[ωB97M-V//ωB97X-D3(BJ)] the gas-phase dissociative ionization e⁻ + GaClBr → GaBr⁺ + Cl + 2 e⁻ (remark: not checked against measurements): minimum energy thermochemically required for the reaction at 0 K = 11.63 eV
[r2SCAN + SOC + a Boltzmann size-effect model] SrAu5 (P6/mmm), averaged over orientations, single crystal with fully diffuse surfaces (remark: not checked against measurements; its bulk resistivity comes from a calculation that missed its lab check): 295 K resistivity of a square nanowire, 5 nm × 5 nm cross-section = 57.7 μΩ·cm, 295 K resistivity of a square nanowire, 10 nm × 10 nm cross-section = 40.2 μΩ·cm, 295 K resistivity of a square nanowire, 20 nm × 20 nm cross-section = 31.4 μΩ·cm, 295 K resistivity of a square nanowire, 50 nm × 50 nm cross-section = 26.4 μΩ·cm